Relaxed structures from a DFT study of these cases:
- bis(ethylcyclopentadienyl)ruthenium adsorbed on a full inhibitor layer of ethanol (bound by EtOH + OH* → C2H5O* + H2O; 3.4 per nm²) on amorphous MoO3 with 4.1 OH per nm² (a model of molybdenum's native oxide)
- the reaction Ru(EtCp)2 → C14H17Ru* + H* (by C-H scission; Ru(EtCp)2 = bis(ethylcyclopentadienyl)ruthenium) at a full inhibitor layer of ethanol (bound by EtOH + OH* → C2H5O* + H2O; 3.4 per nm²) on amorphous MoO3 with 4.1 OH per nm² (a model of molybdenum's native oxide)
- the reaction O-H* + Ru(EtCp)2 → O-Ru(EtCp)* + EtCpH (Ru(EtCp)2 = bis(ethylcyclopentadienyl)ruthenium) at a full inhibitor layer of ethanol (bound by EtOH + OH* → C2H5O* + H2O; 3.4 per nm²) on amorphous MoO3 with 4.1 OH per nm² (a model of molybdenum's native oxide)
- the reaction [C2H5O]* + Ru(EtCp)2 → EtCp* + [C2H5O]Ru(EtCp) (Ru(EtCp)2 = bis(ethylcyclopentadienyl)ruthenium) at a full inhibitor layer of ethanol (bound by EtOH + OH* → C2H5O* + H2O; 3.4 per nm²) on amorphous MoO3 with 4.1 OH per nm² (a model of molybdenum's native oxide)
- bis(ethylcyclopentadienyl)ruthenium adsorbed on a full inhibitor layer of ethanol (bound by EtOH + OH* → C2H5O* + H2O; 3.4 per nm²), less one molecule per cell, on amorphous MoO3 with 4.1 OH per nm² (a model of molybdenum's native oxide)
- the reaction Ru(EtCp)2 → C14H17Ru* + H* (by C-H scission; Ru(EtCp)2 = bis(ethylcyclopentadienyl)ruthenium) at a full inhibitor layer of ethanol (bound by EtOH + OH* → C2H5O* + H2O; 3.4 per nm²), less one molecule per cell, on amorphous MoO3 with 4.1 OH per nm² (a model of molybdenum's native oxide)
- the reaction O-H* + Ru(EtCp)2 → O-Ru(EtCp)* + EtCpH (Ru(EtCp)2 = bis(ethylcyclopentadienyl)ruthenium) at a full inhibitor layer of ethanol (bound by EtOH + OH* → C2H5O* + H2O; 3.4 per nm²), less one molecule per cell, on amorphous MoO3 with 4.1 OH per nm² (a model of molybdenum's native oxide)
- the reaction [C2H5O]* + Ru(EtCp)2 → EtCp* + [C2H5O]Ru(EtCp) (Ru(EtCp)2 = bis(ethylcyclopentadienyl)ruthenium) at a full inhibitor layer of ethanol (bound by EtOH + OH* → C2H5O* + H2O; 3.4 per nm²), less one molecule per cell, on amorphous MoO3 with 4.1 OH per nm² (a model of molybdenum's native oxide)

They can include metastable forms and reference structures, such as a clean host or a free molecule. Learned potentials proposed many of the starting structures, and made any amorphous part.

A slab (C22H40Mo24O75Ru), relaxed in r2SCAN+rVV10 with the first 43 atoms held:
162
Lattice="13 0 0 -6.5 11.2583 0 0 0 30" pbc="T T F"
O -2.151 4.494 6
O -0.95 9.185 7.229
O 8.567 1.091 7.396
Mo -2.117 4.834 7.626
O -1.539 6.527 7.747
O 6.435 5.624 7.984
O 9.152 5.327 8.115
O -0.499 4.087 8.322
O 10.257 3.019 8.43
O 5.813 8.746 8.506
O 2.169 2.164 8.592
O 3.189 4.625 8.637
Mo -1.074 8.255 8.609
O 0.763 7.199 8.722
Mo 8.963 1.84 8.828
O 2.924 8.847 8.979
O 7.749 3.328 9.081
Mo 7.602 5.463 9.164
O -2.623 8.65 9.317
O 4.824 2.537 9.488
Mo 2.947 3.269 9.6
O 0.022 9.267 9.84
O 9.829 0.616 9.915
O -0.38 1.605 9.937
O 7.693 7.056 9.885
Mo 1.635 8.255 9.87
Mo -0.291 3.282 9.985
O -5.095 9.765 10.029
O 7.378 1.193 10.089
Mo 6.277 8.704 10.109
O -2.503 11.09 10.23
Mo 6.331 2.698 10.397
O 1.331 3.843 10.587
O 6.424 4.612 10.554
O -1.199 6.78 10.633
O 5.244 7.024 10.683
O 5.21 9.742 10.908
Mo -3.538 9.984 10.949
O 9.081 5.018 10.977
O -1.529 3.874 11.064
O 2.178 7.141 11.236
O 3.85 4.557 11.278
O 2.118 9.838 11.312
O 3.014 2.048 11.464
Mo 9.032 0.25 11.621
O 9.094 2.464 11.722
Mo 4.906 5.764 11.878
O -2.709 8.569 11.961
O 5.99 2.46 12.059
Mo 9.659 4.057 12.293
Mo -1.494 7.25 12.258
O -4.088 10.88 12.346
O 7.192 8.239 12.419
O 10.319 0.202 12.69
O 0.225 7.745 12.725
O 7.552 0.516 12.782
O 0.742 2.111 12.895
O -2.132 5.77 12.943
O 6.133 5.204 13.031
O 3.849 6.691 13.091
Mo 2.702 1.725 13.175
Mo 1.943 6.971 13.152
O 1.419 5.437 13.53
O 4.558 0.836 13.614
O 11.067 3.122 13.56
O 8.583 4.418 13.628
O 3.183 3.159 13.898
Mo 6.319 1.164 13.971
Mo -0.514 2.278 14.189
Mo 7.135 8.353 14.153
O -1.736 8.108 14.34
O 5.705 9.315 14.64
O 6.724 2.744 14.669
O 2.061 7.916 14.712
O 2.056 0.775 14.798
O -4.416 9.08 14.8
H -2.261 10.922 14.761
O 11.974 0.677 14.887
Mo 6.732 4.763 14.883
O 7.079 6.724 14.924
H 2.402 8.83 14.897
O 6.605 0.086 15.239
O 0.117 3.224 15.434
H -1.574 5.68 15.427
O 3.22 10.196 15.422
O 5.2 4.73 15.521
O -2.428 10.535 15.658
Mo -2.215 8.509 15.959
Mo 4.779 10.512 16.006
H 10.161 4.838 16.325
C -2.117 5.655 16.377
Mo -4.197 11.108 16.406
O 7.815 4.597 16.492
O -2.924 6.864 16.469
O -0.769 8.544 16.815
O -6.091 10.589 16.78
H 8.056 0.597 17.235
O 4.94 9.03 17.195
O 10.915 0.515 17.317
H 5.87 1.871 17.285
H 1.435 9.187 17.267
O -3.616 9.348 17.345
H -0.568 4.612 17.383
H 5.857 6.4 17.363
H 6.866 9.865 17.421
O 2.632 1.021 17.548
H -0.43 1.727 17.476
H 10.985 2.532 17.541
C -1.172 5.508 17.545
H -0.486 6.355 17.603
C 4.268 7.949 17.601
C 4.855 6.643 17.67
H 5.723 0.228 17.89
C 11.553 1.656 17.872
H 8.291 7.718 17.993
C 6.171 1.203 18.097
C 3.837 5.757 18.122
C 2.912 7.898 18.084
C 7.672 1.047 18.154
H 3.951 4.692 18.244
C 1.981 9.055 18.207
O 8.38 2.284 18.328
Mo 7.872 4.066 18.259
H 2.585 9.955 18.347
C 2.661 6.524 18.386
C -4.253 8.622 18.41
H -1.723 5.412 18.48
H 1.731 6.125 18.761
H -5.043 9.258 18.83
H 7.966 0.416 18.996
H 5.767 1.592 19.032
O 6.342 4.267 18.971
O 9.014 4.995 19.121
H -2.466 7.642 19.09
H 0.38 8.003 19.226
C 0.982 8.904 19.348
C 11.556 1.556 19.38
H 0.287 9.745 19.371
C -3.253 8.281 19.488
H 12.122 0.681 19.705
Ru 4.286 7.229 19.661
H 10.536 1.486 19.758
H -0.977 2.448 19.801
H -2.806 9.189 19.898
H -3.752 7.733 20.289
H 1.498 8.843 20.308
H 2.81 4.356 20.517
H 6.34 9.003 20.795
H 6.792 6.336 20.865
C 5.87 6.839 21.122
C 5.627 8.243 21.078
H 5.234 4.191 21.158
C 3.114 4.179 21.549
C 4.669 6.184 21.548
C 4.27 8.473 21.463
H 3.785 9.434 21.538
H 3.075 3.105 21.737
C 4.519 4.716 21.794
C 3.684 7.205 21.759
H 2.667 7.043 22.08
H 2.38 4.654 22.203
H 4.81 4.512 22.832

A slab (C8H22Mo24O75), relaxed in r2SCAN+rVV10 with the first 43 atoms held:
129
Lattice="13 0 0 -6.5 11.2583 0 0 0 27.5" pbc="T T F"
O -2.151 4.494 6
O -0.95 9.185 7.229
O 8.567 1.091 7.396
Mo -2.117 4.834 7.626
O -1.539 6.527 7.747
O 6.435 5.624 7.984
O 9.152 5.327 8.115
O -0.499 4.087 8.322
O 10.257 3.019 8.43
O 5.813 8.746 8.506
O 2.169 2.164 8.592
O 3.189 4.625 8.637
Mo -1.074 8.255 8.609
O 0.763 7.199 8.722
Mo 8.963 1.84 8.828
O 2.924 8.847 8.979
O 7.749 3.328 9.081
Mo 7.602 5.463 9.164
O -2.623 8.65 9.317
O 4.824 2.537 9.488
Mo 2.947 3.269 9.6
O 0.022 9.267 9.84
O 9.829 0.616 9.915
O -0.38 1.605 9.937
O 7.693 7.056 9.885
Mo 1.635 8.255 9.87
Mo -0.291 3.282 9.985
O -5.095 9.765 10.029
O 7.378 1.193 10.089
Mo 6.277 8.704 10.109
O -2.503 11.09 10.23
Mo 6.331 2.698 10.397
O 1.331 3.843 10.587
O 6.424 4.612 10.554
O -1.199 6.78 10.633
O 5.244 7.024 10.683
O 5.21 9.742 10.907
Mo -3.538 9.984 10.949
O 9.081 5.018 10.977
O -1.529 3.874 11.064
O 2.178 7.141 11.236
O 3.85 4.557 11.278
O 2.118 9.838 11.312
O 3.035 2.063 11.468
Mo 9.022 0.251 11.624
O 9.069 2.456 11.698
Mo 4.896 5.769 11.883
O -2.727 8.579 11.964
O 5.966 2.443 12.054
Mo 9.67 4.038 12.284
Mo -1.506 7.239 12.26
O 7.145 8.236 12.329
O -4.08 10.907 12.35
O 10.322 0.2 12.668
O 0.176 7.746 12.732
O 7.539 0.518 12.853
O -2.129 5.751 12.946
Mo 2.735 1.691 13.144
O 0.85 2.017 13.065
O 6.121 5.128 13.074
O 3.913 6.672 13.081
Mo 1.946 7.08 13.216
O 11.06 3.074 13.517
O 4.57 0.737 13.615
O 8.588 4.397 13.61
O 3.321 3.069 13.911
O 1.471 5.602 13.866
Mo 6.287 1.202 13.98
Mo 7.118 8.359 14.06
Mo -0.55 2.259 14.287
O -1.78 8.064 14.379
O 2.192 8.214 14.475
O 6.557 2.897 14.595
O -4.492 9.204 14.63
O 5.671 9.235 14.59
O 7.236 6.688 14.817
Mo 6.787 4.809 14.865
H -2.217 10.773 14.91
O 2.172 0.743 14.955
O 11.959 0.746 15.015
H 2.82 9.55 15.08
O 6.589 0.307 15.367
O 3.32 10.349 15.412
O 0.001 3.252 15.537
O 5.358 4.962 15.72
H -1.203 5.681 15.688
O -2.428 10.394 15.789
Mo -2.143 8.371 16.047
H -2.578 4.706 16.212
O 7.995 4.53 16.272
Mo 4.931 10.234 16.269
Mo -4.336 10.919 16.377
C -1.937 5.546 16.487
O -2.824 6.702 16.53
O 6.942 10.453 16.571
H 4.718 2.405 16.848
O -0.666 8.399 16.841
O 4.802 8.784 17.095
O -3.727 9.1 17.233
H -0.375 1.651 17.527
H 7.498 8.072 17.53
O 11.184 0.201 17.602
H 10.945 2.224 17.555
O 2.447 0.679 17.687
H -0.588 4.492 17.744
C -1.266 5.345 17.823
C 4.992 2.399 17.908
C 11.642 1.496 17.982
O 6.41 2.636 17.965
Mo 7.617 4.015 18.064
H -0.672 6.219 18.095
C -4.605 8.334 18.101
H 4.844 1.39 18.294
H 4.341 4.425 18.265
H -4.077 7.414 18.344
H 3.147 3.168 18.616
H -1.999 5.143 18.604
C 4.204 3.425 18.679
O 9.042 3.466 18.801
O 7.03 5.351 18.921
H -5.529 10.005 19.12
C -4.954 9.107 19.347
C 11.693 1.602 19.485
H 4.499 3.434 19.73
H -0.991 2.61 19.76
H 12.404 0.887 19.899
H 10.708 1.427 19.916
H -4.053 9.394 19.892
H 7.439 8.467 19.989

A slab (C13H26Mo24O74), relaxed in r2SCAN+rVV10 with the first 43 atoms held:
137
Lattice="13 0 0 -6.5 11.2583 0 0 0 30" pbc="T T F"
O -2.151 4.494 6
O -0.95 9.185 7.229
O 8.567 1.091 7.396
Mo -2.117 4.834 7.626
O -1.539 6.527 7.747
O 6.435 5.624 7.984
O 9.152 5.327 8.115
O -0.499 4.087 8.322
O 10.257 3.019 8.43
O 5.813 8.746 8.506
O 2.169 2.164 8.592
O 3.189 4.625 8.637
Mo -1.074 8.255 8.609
O 0.763 7.199 8.722
Mo 8.963 1.84 8.828
O 2.924 8.847 8.979
O 7.749 3.328 9.081
Mo 7.602 5.463 9.164
O -2.623 8.65 9.317
O 4.824 2.537 9.488
Mo 2.947 3.269 9.6
O 0.022 9.267 9.84
O 9.829 0.616 9.915
O -0.38 1.605 9.937
O 7.693 7.056 9.885
Mo 1.635 8.255 9.87
Mo -0.291 3.282 9.985
O -5.095 9.765 10.029
O 7.378 1.193 10.089
Mo 6.277 8.704 10.109
O -2.503 11.09 10.23
Mo 6.331 2.698 10.397
O 1.331 3.843 10.587
O 6.424 4.612 10.554
O -1.199 6.78 10.633
O 5.244 7.024 10.683
O 5.21 9.742 10.908
Mo -3.538 9.984 10.949
O 9.081 5.018 10.977
O -1.529 3.874 11.064
O 2.178 7.141 11.236
O 3.85 4.557 11.278
O 2.118 9.838 11.312
O 3.029 2.058 11.454
Mo 9.02 0.252 11.622
O 9.073 2.461 11.702
Mo 4.898 5.771 11.886
O 5.956 2.437 12.05
O -2.719 8.583 11.968
Mo 9.666 4.044 12.292
Mo -1.504 7.236 12.259
O -4.084 10.906 12.347
O 7.149 8.249 12.364
O 10.316 0.202 12.672
O 0.174 7.742 12.734
O 7.538 0.527 12.843
O -2.131 5.746 12.944
O 0.839 2.014 13.049
O 6.151 5.168 13.043
Mo 2.731 1.694 13.13
O 3.908 6.67 13.09
Mo 1.953 7.074 13.217
O 11.066 3.068 13.524
O 4.561 0.734 13.592
O 8.59 4.384 13.634
O 3.315 3.075 13.893
O 1.465 5.6 13.867
Mo 6.274 1.219 13.954
Mo 7.147 8.347 14.097
Mo -0.547 2.244 14.283
O -1.786 8.052 14.39
O 2.19 8.211 14.477
O 6.487 2.911 14.561
O -4.477 9.217 14.661
O 5.705 9.203 14.665
O 7.323 6.668 14.845
O 2.171 0.76 14.934
Mo 6.77 4.828 14.885
H -2.223 10.792 14.864
O 11.954 0.73 15.017
H 2.868 9.49 15.087
O 6.584 0.334 15.352
O 3.357 10.288 15.444
O 0.012 3.231 15.534
O 5.272 5.069 15.581
H -1.434 5.581 15.573
O -2.414 10.426 15.754
Mo -2.131 8.412 16.05
Mo 4.962 10.268 16.312
O 7.762 4.401 16.386
H -2.73 4.735 16.433
Mo -4.304 10.972 16.382
C -2.014 5.557 16.501
O -2.827 6.762 16.574
O -6.029 10.531 16.619
H 5.222 2.667 16.721
O -0.643 8.455 16.823
H 11.321 2.23 17.106
O 4.898 8.845 17.193
O -3.679 9.181 17.262
H 7.356 1.233 17.506
O 11.094 0.25 17.607
H -0.508 4.532 17.586
H 7.547 8.173 17.63
O 2.524 0.767 17.655
C 5.664 2.681 17.706
H 3.792 4.651 17.726
C -1.121 5.427 17.71
H -0.446 6.279 17.794
C 11.209 1.609 18
C 6.797 1.92 18.125
C -4.539 8.44 18.168
Mo 7.518 4.294 18.308
H 0.32 1.571 18.446
H -4.012 7.521 18.416
H 10.264 1.872 18.484
H -1.714 5.336 18.619
O 6.945 5.835 18.749
C 5.212 3.481 18.771
C 4.057 4.425 18.761
C -0.624 1.787 18.945
O 9.101 4.176 18.928
H 2.531 2.905 19.032
H 4.362 5.369 19.222
H -5.423 10.143 19.176
H -0.604 2.821 19.294
C -4.847 9.246 19.406
C 7.061 2.253 19.462
C 2.845 3.842 19.492
H 2.01 4.543 19.452
H 12.272 1.131 19.81
C 6.111 3.25 19.857
H -3.929 9.539 19.918
H 7.872 1.881 20.068
H 7.56 8.623 20.078
H 3.074 3.646 20.542
H 6.063 3.732 20.823

A molecule (C9H14ORu), relaxed in r2SCAN+rVV10:
25
C9H14ORu
C 0.455 2.833 -0.276
C 0.782 2.349 -1.673
O 1.055 0.969 -1.686
H 0.26 3.908 -0.274
H 1.287 2.626 0.399
H -0.429 2.317 0.104
H -0.054 2.545 -2.355
H 1.659 2.877 -2.068
Ru 1.01 -0.657 -0.802
C 1.188 -1.147 1.222
C -0.189 -1.241 0.809
C -1.331 -0.464 1.379
C -2.435 -0.161 0.375
C -0.247 -2.26 -0.206
C 1.063 -2.787 -0.4
C 1.952 -2.098 0.47
H 1.574 -0.471 1.971
H -1.747 -1.027 2.224
H -0.937 0.467 1.797
H -2.911 -1.076 0.017
H -2.029 0.365 -0.492
H -3.211 0.459 0.826
H -1.128 -2.557 -0.754
H 1.344 -3.527 -1.133
H 3.02 -2.241 0.525

A slab (C8H22Mo24O75), relaxed in r2SCAN+rVV10 with the first 43 atoms held:
129
Lattice="13 0 0 -6.5 11.2583 0 0 0 27.5" pbc="T T F"
O -2.151 4.494 6
O -0.95 9.185 7.229
O 8.567 1.091 7.396
Mo -2.117 4.834 7.626
O -1.539 6.527 7.747
O 6.435 5.624 7.984
O 9.152 5.327 8.115
O -0.499 4.087 8.322
O 10.257 3.019 8.43
O 5.813 8.746 8.506
O 2.169 2.164 8.592
O 3.189 4.625 8.637
Mo -1.074 8.255 8.609
O 0.763 7.199 8.722
Mo 8.963 1.84 8.828
O 2.924 8.847 8.979
O 7.749 3.328 9.081
Mo 7.602 5.463 9.164
O -2.623 8.65 9.317
O 4.824 2.537 9.488
Mo 2.947 3.269 9.6
O 0.022 9.267 9.84
O 9.829 0.616 9.915
O -0.38 1.605 9.937
O 7.693 7.056 9.885
Mo 1.635 8.255 9.87
Mo -0.291 3.282 9.985
O -5.095 9.765 10.029
O 7.378 1.193 10.089
Mo 6.277 8.704 10.109
O -2.503 11.09 10.23
Mo 6.331 2.698 10.397
O 1.331 3.843 10.587
O 6.424 4.612 10.554
O -1.199 6.78 10.633
O 5.244 7.024 10.683
O 5.21 9.742 10.907
Mo -3.538 9.984 10.949
O 9.081 5.018 10.977
O -1.529 3.874 11.064
O 2.178 7.141 11.236
O 3.85 4.557 11.278
O 2.118 9.838 11.312
O 3.033 2.065 11.476
Mo 9.02 0.252 11.626
O 9.075 2.459 11.7
Mo 4.898 5.769 11.88
O -2.722 8.581 11.965
O 5.969 2.449 12.056
Mo 9.67 4.041 12.288
Mo -1.503 7.239 12.259
O 7.156 8.234 12.314
O -4.078 10.907 12.349
O 10.325 0.2 12.662
O 0.183 7.738 12.726
O 7.547 0.533 12.862
O -2.134 5.752 12.945
O 6.15 5.144 13.045
O 0.853 1.999 13.085
O 3.912 6.661 13.086
Mo 2.744 1.692 13.151
Mo 1.943 7.053 13.215
O 11.071 3.076 13.522
O 4.572 0.743 13.61
O 8.595 4.387 13.628
O 1.46 5.564 13.833
O 3.319 3.076 13.916
Mo 6.286 1.216 13.985
Mo 7.136 8.36 14.044
Mo -0.551 2.245 14.298
O -1.749 8.06 14.373
O 2.177 8.16 14.5
O 6.524 2.913 14.611
O -4.487 9.234 14.599
O 5.68 9.213 14.573
O 7.297 6.689 14.807
Mo 6.775 4.841 14.858
H -2.21 10.734 14.899
O 11.941 0.731 15.014
O 2.195 0.754 14.986
H 2.824 9.494 15.067
O 6.577 0.315 15.368
O 3.327 10.299 15.381
O -0.001 3.226 15.559
O 5.296 5.051 15.601
H -1.258 5.641 15.659
O -2.42 10.358 15.779
Mo -2.142 8.337 16.04
H -2.686 4.692 16.073
Mo 4.927 10.213 16.256
O 7.859 4.518 16.354
C -2.036 5.502 16.415
Mo -4.332 10.891 16.376
O -2.889 6.68 16.459
O 6.936 10.453 16.563
H 4.832 2.544 16.839
O -0.691 8.311 16.88
O 4.823 8.76 17.081
O -3.733 9.061 17.197
H 10.829 2.156 17.289
H 3.543 4.613 17.423
O 11.135 0.163 17.593
H 2.568 3.15 17.616
O 2.473 0.597 17.721
H -0.511 1.685 17.705
O 8.153 1.957 17.71
H -0.783 4.365 17.701
H 8.212 7.375 17.724
C -1.44 5.234 17.774
C 11.432 1.511 17.937
C 4.654 2.831 17.881
Mo 7.598 3.536 17.959
C 3.427 3.699 18.003
H -0.833 6.079 18.102
C -4.494 8.321 18.184
O 5.802 3.571 18.362
H 7.608 8.902 18.398
H 4.579 1.924 18.482
H -2.219 5.04 18.512
H 3.24 3.956 19.046
O 8.485 4.24 19.221
H -2.76 7.534 19.188
C 11.122 1.738 19.396
C -3.663 8.101 19.422
H 10.069 1.541 19.592
H 11.332 2.777 19.654
H -3.377 9.051 19.874
H 11.733 1.091 20.024
H -4.239 7.525 20.148

A slab (C8H22Mo24O75), relaxed in r2SCAN+rVV10 with the first 43 atoms held:
129
Lattice="13 0 0 -6.5 11.2583 0 0 0 27.5" pbc="T T F"
O -2.151 4.494 6
O -0.95 9.185 7.229
O 8.567 1.091 7.396
Mo -2.117 4.834 7.626
O -1.539 6.527 7.747
O 6.435 5.624 7.984
O 9.152 5.327 8.115
O -0.499 4.087 8.322
O 10.257 3.019 8.43
O 5.813 8.746 8.506
O 2.169 2.164 8.592
O 3.189 4.625 8.637
Mo -1.074 8.255 8.609
O 0.763 7.199 8.722
Mo 8.963 1.84 8.828
O 2.924 8.847 8.979
O 7.749 3.328 9.081
Mo 7.602 5.463 9.164
O -2.623 8.65 9.317
O 4.824 2.537 9.488
Mo 2.947 3.269 9.6
O 0.022 9.267 9.84
O 9.829 0.616 9.915
O -0.38 1.605 9.937
O 7.693 7.056 9.885
Mo 1.635 8.255 9.87
Mo -0.291 3.282 9.985
O -5.095 9.765 10.029
O 7.378 1.193 10.089
Mo 6.277 8.704 10.109
O -2.503 11.09 10.23
Mo 6.331 2.698 10.397
O 1.331 3.843 10.587
O 6.424 4.612 10.554
O -1.199 6.78 10.633
O 5.244 7.024 10.683
O 5.21 9.742 10.907
Mo -3.538 9.984 10.949
O 9.081 5.018 10.977
O -1.529 3.874 11.064
O 2.178 7.141 11.236
O 3.85 4.557 11.278
O 2.118 9.838 11.312
O 3.035 2.059 11.46
Mo 9.024 0.251 11.624
O 9.071 2.455 11.694
Mo 4.895 5.772 11.885
O -2.725 8.579 11.975
O 5.964 2.447 12.054
Mo 9.668 4.038 12.287
Mo -1.504 7.236 12.26
O 7.114 8.225 12.349
O -4.084 10.907 12.345
O 10.316 0.195 12.677
O 0.176 7.759 12.723
O 7.538 0.528 12.844
O -2.125 5.743 12.943
Mo 2.745 1.7 13.14
O 0.863 2.035 13.077
O 6.13 5.146 13.071
O 3.91 6.676 13.082
Mo 1.949 7.107 13.217
O 11.058 3.058 13.515
O 4.575 0.728 13.588
O 8.589 4.387 13.617
O 3.343 3.081 13.89
O 1.47 5.645 13.898
Mo 6.28 1.214 13.962
Mo 7.122 8.346 14.08
Mo -0.551 2.246 14.287
O -1.755 8.018 14.399
O 2.204 8.269 14.449
O 6.518 2.906 14.588
O -4.492 9.222 14.606
O 5.678 9.207 14.649
O 7.289 6.675 14.837
Mo 6.767 4.816 14.878
H -2.2 10.704 14.853
O 11.989 0.706 14.975
O 2.213 0.752 14.958
H 2.829 9.568 15.131
O 6.594 0.312 15.347
O 3.327 10.349 15.508
O -0.027 3.223 15.562
O 5.317 5.02 15.672
H -1.215 5.622 15.719
O -2.392 10.35 15.745
Mo -2.108 8.334 16.066
O 7.911 4.464 16.32
H -2.595 4.674 16.276
Mo 4.969 10.25 16.304
Mo -4.283 10.911 16.366
C -1.94 5.51 16.531
O -2.808 6.681 16.567
O -6.012 10.483 16.591
O -0.635 8.379 16.873
O 4.871 8.817 17.167
O -3.693 9.079 17.205
H 8.08 0.442 17.497
H -0.217 1.646 17.498
O 11.279 0.261 17.603
H 5.604 0.83 17.57
O 2.566 0.634 17.686
H -0.616 4.437 17.797
H 8.281 7.389 17.792
C -1.253 5.32 17.86
Mo 7.809 3.81 18.099
H -0.619 6.176 18.095
C 12.022 1.317 18.21
O 6.485 2.545 18.2
C -4.454 8.36 18.212
C 7.523 0.336 18.429
C 6.248 1.138 18.396
H 11.313 2.132 18.365
H 7.629 8.926 18.384
O 9.312 3.16 18.529
H 0.772 10.538 18.541
H -1.981 5.173 18.658
O 7.47 5.1 19.143
H 0.335 0.033 19.334
H 8.161 0.634 19.262
H 5.681 1.054 19.326
H -2.72 7.662 19.279
C -0.369 0.846 19.509
C -3.641 8.216 19.472
H -3.386 9.193 19.887
H 0.177 1.674 19.966
H 11.859 0.512 20.203
H -4.22 7.658 20.21

A slab (C22H40Mo24O75Ru), relaxed in r2SCAN+rVV10 with the first 43 atoms held:
162
Lattice="13 0 0 -6.5 11.2583 0 0 0 30" pbc="T T F"
O -2.151 4.494 6
O -0.95 9.185 7.229
O 8.567 1.091 7.396
Mo -2.117 4.834 7.626
O -1.539 6.527 7.747
O 6.435 5.624 7.984
O 9.152 5.327 8.115
O -0.499 4.087 8.322
O 10.257 3.019 8.43
O 5.813 8.746 8.506
O 2.169 2.164 8.592
O 3.189 4.625 8.637
Mo -1.074 8.255 8.609
O 0.763 7.199 8.722
Mo 8.963 1.84 8.828
O 2.924 8.847 8.979
O 7.749 3.328 9.081
Mo 7.602 5.463 9.164
O -2.623 8.65 9.317
O 4.824 2.537 9.488
Mo 2.947 3.269 9.6
O 0.022 9.267 9.84
O 9.829 0.616 9.915
O -0.38 1.605 9.937
O 7.693 7.056 9.885
Mo 1.635 8.255 9.87
Mo -0.291 3.282 9.985
O -5.095 9.765 10.029
O 7.378 1.193 10.089
Mo 6.277 8.704 10.109
O -2.503 11.09 10.23
Mo 6.331 2.698 10.397
O 1.331 3.843 10.587
O 6.424 4.612 10.554
O -1.199 6.78 10.633
O 5.244 7.024 10.683
O 5.21 9.742 10.908
Mo -3.538 9.984 10.949
O 9.081 5.018 10.977
O -1.529 3.874 11.064
O 2.178 7.141 11.236
O 3.85 4.557 11.278
O 2.118 9.838 11.312
O 3.015 2.068 11.453
Mo 9.048 0.266 11.634
O 9.113 2.418 11.656
Mo 4.885 5.769 11.904
O 5.942 2.437 12.047
O -2.755 8.559 11.963
Mo 9.754 4.028 12.218
Mo -1.513 7.25 12.255
O -4.097 10.896 12.345
O 7.153 8.246 12.405
O 10.324 0.188 12.711
O 0.166 7.798 12.705
O 7.543 0.565 12.807
O -2.14 5.769 12.959
Mo 2.729 1.71 13.131
O 0.802 1.968 13.051
O 3.886 6.71 13.063
O 5.949 5.057 13.228
Mo 1.928 7.148 13.188
O 11.042 3.072 13.543
O 4.477 0.762 13.609
O 8.543 4.337 13.569
O 3.225 3.128 13.894
O 1.454 5.686 13.879
Mo 6.263 1.13 13.957
Mo 7.196 8.315 14.141
Mo -0.565 2.22 14.288
O -1.75 8.127 14.363
O 2.195 8.322 14.414
O 6.626 2.765 14.604
Mo 7.135 4.659 14.718
O 7.29 6.639 14.79
O -4.385 9.113 14.761
O 5.77 9.226 14.764
H -2.289 10.878 14.849
O 2.129 0.793 14.948
O 11.923 0.736 15.066
H 2.876 9.487 15.089
O 6.577 0.136 15.281
O 0.014 3.225 15.52
H -2.709 5.048 15.587
O 3.379 10.203 15.593
O -2.44 10.507 15.753
H 2.829 4.671 16.038
H -1.257 5.973 15.964
Mo -2.258 8.49 15.98
O 8.04 4.333 16.265
C -2.252 5.702 16.332
O -3.1 6.876 16.427
H 3.59 7.249 16.427
Mo 5.025 10.217 16.365
Mo -4.298 11.081 16.439
O 5.728 4.85 16.533
C 2.397 5.379 16.733
O -6.008 10.618 16.695
H 4.789 4.971 16.772
H 7.953 1.27 16.871
C 2.772 6.745 16.917
O -0.855 8.443 16.911
O 5.043 8.829 17.319
O -3.664 9.339 17.345
H 10.716 2.182 17.368
H -0.562 1.804 17.533
H 1.472 9.384 17.46
H 5.543 1.42 17.57
H -1.396 4.245 17.605
C 1.283 5.111 17.578
O 11.158 0.218 17.671
O 2.537 0.928 17.668
H 0.783 4.16 17.657
C -2.141 5.036 17.678
C 1.866 7.348 17.849
H -0.33 11.059 17.833
C 7.678 1.315 17.929
C 11.441 1.579 17.927
Mo 6.989 4.248 17.934
H 8.165 7.746 17.917
H 9.913 4.606 17.998
C 6.26 0.838 18.156
C 0.947 6.326 18.25
C 1.855 8.777 18.291
O 7.846 2.669 18.383
H -1.811 5.748 18.434
C -4.416 8.65 18.362
H 8.402 0.719 18.49
H 2.884 9.1 18.461
H -5.238 9.3 18.668
O 7.663 5.537 18.761
Ru 2.93 5.733 18.858
O 5.49 3.937 19.031
H 0.146 6.458 18.959
H 5.987 0.912 19.21
H -2.683 7.692 19.201
H -0.046 8.844 19.335
C 11.36 1.848 19.413
H 3.251 2.318 19.446
C -3.512 8.323 19.526
C 1.012 9.023 19.536
H -1.403 2.895 19.612
H 5.573 6.769 19.569
C 4.651 4.719 19.713
H 10.358 1.648 19.793
C 4.782 6.133 19.934
H 1.114 10.055 19.877
H 12.075 1.223 19.951
H -3.105 9.234 19.968
C 3.452 4.226 20.343
H -4.075 7.78 20.287
C 3.038 2.796 20.404
H 1.32 8.367 20.353
H 1.955 2.743 20.542
C 3.674 6.515 20.743
C 2.873 5.355 20.999
H 3.477 7.513 21.102
H 4.835 2.082 21.392
H 3.451 0.993 21.542
C 3.752 2.042 21.529
H 1.964 5.333 21.583
H 3.523 2.476 22.504
